Computed values

According to DFT (PBEsol), the (100) surface of Hf3Si2 (P4/mbm) (7.0 Å film) has a surface energy γ of 2.6 J/m^2.
According to r2SCAN meta-GGA, a (100) slab of PdAuAgIn (I-4m2, #119) (film 4.2 angstroms in thickness) has a surface energy γ of 1.0 J/m^2.
According to r2SCAN meta-GGA, a (100) slab of stannite copper iron tin sulfide (film 13.5 angstroms in thickness) (remark: not the ground state) has a surface energy γ of 0.8 J/m^2.
At the r2SCAN+D4+SOC level, a (100) slab of CuClI (P-1, #2) (film 8.1 angstroms in thickness) (remark: doubtful: it includes the strain energy of another functional's geometry) shows a surface energy γ of 0.3 J/m^2.
At the DFT (PBEsol) level, a (100) slab of thallium(I) hexafluoroantimonate (C2/m, #12) (film 7.6 angstroms in thickness) shows a surface energy γ of 0.1 J/m^2.
At the r2SCAN meta-GGA level, the (100) surface of LaPt2ZnSi (P4/nmm) (6.3 Å film) shows a surface energy γ of 1.2 J/m^2.
At the PET-MAD-S 1.6 (machine-learned potential) level, a (0001) slab of Pd3Cu (P6_3/mmc, #194) (film 4.4 angstroms in thickness) shows a surface energy γ of 1.6 J/m^2.
At the r2SCAN+rVV10 level, the (001) surface of B19 WIr (Pmma) (19.2 Å film) (remark: doubtful: it includes the strain energy of another functional's geometry) shows a surface energy γ of 3.0 J/m^2.
According to DFT-LDA, a (110) slab of MgPd2Cu (Fm-3m, #225) (film 8.6 angstroms in thickness) (remark: doubtful: it includes the strain energy of another functional's geometry) has a surface energy γ of 1.8 J/m^2.
According to HSE03+SOC, a (010) slab of AuAsTe (Cm, #8) (film 6.0 angstroms in thickness) (remark: doubtful: it includes the strain energy of another functional's geometry) has a surface energy γ of 0.3 J/m^2.
According to HSE06 hybrid DFT, the (100) surface of CaNiSb2 (P4/nmm) (4.3 Å film) (remark: doubtful: it includes the strain energy of another functional's geometry) has a surface energy γ of 0.6 J/m^2.
According to PET-OMat-S (machine-learned potential), a (001) slab of Ti8Zn (I4/mmm, #139) (film 7.8 angstroms in thickness) has a surface energy γ of 1.5 J/m^2.
According to DFT (PBEsol), a (010) slab of K2CuNbSe4 (Fddd, #70) (film 16.7 angstroms in thickness) has a surface energy γ of 0.2 J/m^2.
At the r2SCAN meta-GGA level, a (11-20) slab of SrCu2Sn (R-3m, #166) (film 8.9 angstroms in thickness) shows a surface energy γ of 0.9 J/m^2.
At the vdW-DF3-opt1 level, a (100) slab of NbPd7 (I4/mmm, #139) (film 9.8 angstroms in thickness) (remark: doubtful: it includes the strain energy of another functional's geometry) shows a surface energy γ of 2.2 J/m^2.
At the HSE06 hybrid DFT level, a (11-20) slab of RbAlSbH (R3m, #160) (film 8.7 angstroms in thickness) shows a surface energy γ of 0.4 J/m^2.